First-principles data

When CeCdV₂O₈ (I4̄m2, tetragonal) is calculated with r²SCAN+U, the theoretical density is 4.94 g cm⁻³ and the decomposition energy ΔE_d (compound minus competing phases) is -9 meV atom⁻¹. We ran r2SCAN on Au₅Cd₈ (I4̄2m, tetragonal) (no spin) and found that its theoretical density is 12.26 g cm⁻³, its cohesion energy is 2.11 eV/atom and its DOS at the Fermi level is 0.172 per eV per atom. When AgZn2GaS4 (I-4) is calculated with r²SCAN+rVV10, the theoretical density is 4.48 g cm⁻³, the decomposition energy ΔE_d (compound minus competing phases) is 22 meV atom⁻¹ and the cohesion energy is 3.51 eV/atom. When Tl₂SnSb₂S₆ (P3̄, trigonal) is calculated with r²SCAN+rVV10, the theoretical density is 5.42 g cm⁻³, the decomposition energy ΔE_d (compound minus competing phases) is 19 meV atom⁻¹ and the cohesion energy is 3.33 eV/atom. We ran r2SCAN on Ta2Ru3Pd3 (Pmmm) and found that its theoretical density is 13.84 g cm⁻³, its decomposition energy ΔE_d (compound minus competing phases) is 52 meV atom⁻¹, its cohesion energy is 6.19 eV/atom and its DOS at the Fermi level is 0.61 per eV per atom. When CaCu₂O₃ (Pmmn, orthorhombic) is calculated with r²SCAN+U, the theoretical density is 4.93 g cm⁻³ and the decomposition energy ΔE_d (compound minus competing phases) is 30 meV atom⁻¹. When Sr2ZnSi2O7 (P-421m) is calculated with r2SCAN, the theoretical density is 4.10 g cm⁻³, the decomposition energy ΔE_d (compound minus competing phases) is -22 meV atom⁻¹ and the cohesion energy is 5.88 eV/atom. We ran r2SCAN on PbSn₃O₈ (Immm, orthorhombic) and found that its theoretical density is 7.62 g cm⁻³, its decomposition energy ΔE_d (compound minus competing phases) is 12 meV atom⁻¹ and its cohesion energy is 4.57 eV/atom. When In₂Sn₅Bi₂ (C2/m, monoclinic) is calculated with r²SCAN+rVV10, the theoretical density is 8.18 g cm⁻³, the decomposition energy ΔE_d (compound minus competing phases) is 162 meV atom⁻¹, the cohesion energy is 2.94 eV/atom and the DOS at the Fermi level is 0.46 per eV per atom. When NiMnF6 (R-3) is calculated with r²SCAN+U, the theoretical density is 4.12 g cm⁻³ and the decomposition energy ΔE_d (compound minus competing phases) is -75 meV atom⁻¹. When MgB9N (R-3m) is calculated with r2SCAN, the theoretical density is 2.60 g cm⁻³, the decomposition energy ΔE_d (compound minus competing phases) is -67 meV atom⁻¹ and the cohesion energy is 6.09 eV/atom. As measured, it has a density of 2.57 g/cm³ (trigonal, X-ray density from lattice parameters). When V4C3H (R-3m) is calculated with r2SCAN, the theoretical density is 5.78 g cm⁻³, the decomposition energy ΔE_d (compound minus competing phases) is 27 meV atom⁻¹, the cohesion energy is 6.05 eV/atom and the DOS at the Fermi level is 0.33 per eV per atom. When Fe5Co2 (R-3m) is calculated with r2SCAN, the theoretical density is 8.19 g cm⁻³, the decomposition energy ΔE_d (compound minus competing phases) is -2 meV atom⁻¹, the cohesion energy is 4.83 eV/atom and the DOS at the Fermi level is 0.29 per eV per atom. We ran r2SCAN on Ho₄RhTl (F4̄3m, cubic) and found that its theoretical density is 10.36 g cm⁻³, its decomposition energy ΔE_d (compound minus competing phases) is -11 meV atom⁻¹ and its DOS at the Fermi level is 0.45 per eV per atom. We ran r2SCAN on Li3Ba2NbN4 (C2/c) and found that its theoretical density is 4.79 g cm⁻³, its decomposition energy ΔE_d (compound minus competing phases) is 4 meV atom⁻¹ and its cohesion energy is 4.43 eV/atom. We ran r²SCAN+U on double perovskite barium nickel tungstate and found that its theoretical density is 7.70 g cm⁻³ and its decomposition energy ΔE_d (compound minus competing phases) is -31 meV atom⁻¹.